Computed values

Calculations on Y4SnN3 (0001) (P63/mmc, no. 194) with r2SCAN meta-GGA (remark: on the Y side of (0001), nearest to Y) yield a r2SCAN E_act for surface dissociation of H2 (gas-phase initial state) of 0.138 eV and a DFT-r2SCAN transition-state energy for bond cleavage in H2 of 0.14 eV.
Calculations on the Br_S defect in ordered GeSe0.25S0.75 (P-1, no. 2) with r²SCAN+rVV10, against HSE06's band edges yield an ionization energy of the deepest defect level, measured from the nearer band edge of 0.28 eV, an ionisation energy ΔED of the bromine donor of 0.28 eV and a defect acceptor level above the valence band edge of 1.35 eV.
With r2SCAN meta-GGA, we obtain for Hf14ZrReO32 (100) (P1, no. 1) a surface energy γ of 1.6 J/m^2.
Calculations on TiPt2Cu (I4/mmm, no. 139) with r2SCAN meta-GGA yield a shear modulus of elasticity of 95 GPa and a modulus of elasticity in tension of 249 GPa.
Calculations on eta-W3Fe3C (111) with RPBE (remark: on the WFe side of (111), next to Fe and W) yield a DFT-RPBE energy of side-by-side CO dissociation products of -3.02 eV.
With HSE06 hybrid DFT, we obtain for SnSb4Te7 (P-3m1) a theoretical direct band gap of 0.42 eV and a bandgap calculated with spin–orbit coupling (SOC) of 0.00 eV.
With r2SCAN meta-GGA, we obtain for Fe3Pd8 (Cmmm, no. 65) a mean atomic volume of 14 Å3/atom.
Calculations on CaZnGe (P63/mmc, no. 194) with r2SCAN meta-GGA yield a formation energy of -0.6 eV/atom.